First-principles data

Compound; Space group; System; Functional; Work function φ [eV]
half-Heusler TaFeSb(110); -; ISPIN = 1; r²SCAN+rVV10; 4.3
YFeB₂(101); Pnma, #62; -; DFT (r2SCAN); 2.7